When hcp lutecium is calculated with PET-OMat-S (machine-learned potential), the lowest optical phonon at the zone centre (negative if imaginary) is 65.40 cm⁻¹.
When ordered Cd0.5Zn0.5S0.75Se0.25 (Cmm2) (+1.2% uniaxial strain along [010]) is calculated with PBEsol, the lowest optical phonon at the zone centre (negative if imaginary) is 51.67 cm⁻¹.
We ran HSE06 on SiGe4C (P3m1) (+1.5% uniaxial strain along [1-100]) and found that its lowest optical phonon at the zone centre (negative if imaginary) is 68.74 cm⁻¹.
We ran r2SCAN+D3(BJ) on CuAu-ordered copper aluminium diselenide (P-4m2) and found that its lowest optical phonon at the zone centre (negative if imaginary) is 51.56 cm⁻¹.
We ran PET-MAD-S 1.6 (machine-learned potential) on NiCu2In4 (R-3m) (+3% biaxial strain in the (0001) plane) and found that its lowest optical phonon at the zone centre (negative if imaginary) is 61.21 cm⁻¹.
When NbCo2Cu (Fm-3m) (+1.5% biaxial strain in the (001) plane) is calculated with PET-OMAD-S (machine-learned potential), the lowest optical phonon at the zone centre (negative if imaginary) is 190.4 cm⁻¹.
We ran r2SCAN on Ba2RuRhGe2 (P-4m2) (+1% uniaxial strain along [100]) and found that its lowest optical phonon at the zone centre (negative if imaginary) is 62.61 cm⁻¹.
When HgPbZn3S3Te2 (Cm) is calculated with HSE06, the lowest optical phonon at the zone centre (negative if imaginary) is 20.45 cm⁻¹.
We ran r2SCAN on Cs2PbCl5Br (I4mm) and found that its lowest optical phonon at the zone centre (negative if imaginary) is 40.06 cm⁻¹, its mean electronic relative permittivity is 3.114 and its long-wavelength refractive index (mean over directions) is 1.764.
We ran LDA on Ba2CuS3 (Immm) and found that its lowest optical phonon at the zone centre (negative if imaginary) is 62.03 cm⁻¹.
When CsH2N (Cm) is calculated with r2SCAN+D3(BJ), the lowest optical phonon at the zone centre (negative if imaginary) is 74.50 cm⁻¹, the mean electronic relative permittivity is 2.749 and the long-wavelength refractive index (mean over directions) is 1.658.
When magnesium metaphosphate (MgP2O6) (C2/m) is calculated with SevenNet-l3i5 (machine-learned potential), the lowest optical phonon at the zone centre (negative if imaginary) is -454.0 cm⁻¹.
We ran MACE-MPA-0 (machine-learned potential) on PbCdSnTe3 (Imm2) and found that its lowest optical phonon at the zone centre (negative if imaginary) is -31.31 cm⁻¹.
We ran rev-vdW-DF2 on B11 TiAu (P4/nmm) (+2.4% uniaxial strain along [001]) and found that its lowest optical phonon at the zone centre (negative if imaginary) is 101.7 cm⁻¹.
We ran HSE06 on NbPt3 (Pm-3m) (+0.5% biaxial strain in the (001) plane) and found that its lowest optical phonon at the zone centre (negative if imaginary) is 100.5 cm⁻¹.
When ordered Mg0.8Zn0.2O (R-3m) (+1.6% biaxial strain in the (0001) plane) is calculated with PBEsol, the lowest optical phonon at the zone centre (negative if imaginary) is 108.0 cm⁻¹, the mean lattice thermal conductivity at 300 K is 10.41 W/(m K), the lattice thermal conductivity across the c axis at 300 K is 12.46 W/(m K), the lattice thermal conductivity along the c axis at 300 K is 6.311 W/(m K) and the mean lattice thermal conductivity at 300 K with a single isotope of each element is 10.79 W/(m K).